Simulation summary

aqueous oxidation of the Si-Si bond of Si(SiH3)(OH)2-SiH3 (a cluster model of silicon) by H2O2 with H3O⁺, 3 further explicit waters, etchant at 1 mol/L, its parts already together, multistep oxidation by ωB97M-V/C-PCM//B3LYP-D4 (remark: this method missed its lab check; in ωB97M-V/SMD it lies below a neighboring minimum, so is no barrier from that side) => Gibbs free energy of the first transition state (Si-O bond formation and H transfer) relative to the separated reactants at 25 °C 39.2 kJ mol⁻¹
Cu at the Σ3 (111)[1-10] symmetric tilt grain boundary (coherent twin) in fcc Ir, substituting for Ir, 1.3 solute atoms per nm² by DFT-r2SCAN => nearest-neighbor Cu-Ir distance (shortest) 2.72 Å, q_Bader(Cu solute) 0.39 e, solute-induced expansion normal to the boundary (relative to the clean boundary) -0.02 Å